First-principles data

r2SCAN predicts that Zn3Ni4Ta (P4/mmm) has an average Bader charge of Ta of 0.87 e, an average Bader charge of Ni of -0.38 e and an average Bader charge of Zn of 0.22 e.
r2SCAN gives Ga2AuIr2MnTi2 (Pmm2) an average Bader charge of Ti of 1.45 e, an average Bader charge of Mn of 0.29 e, an average Bader charge of Ir of -1.39 e, an average Bader charge of Au of -0.81 e and an average Bader charge of Ga of 0.21 e.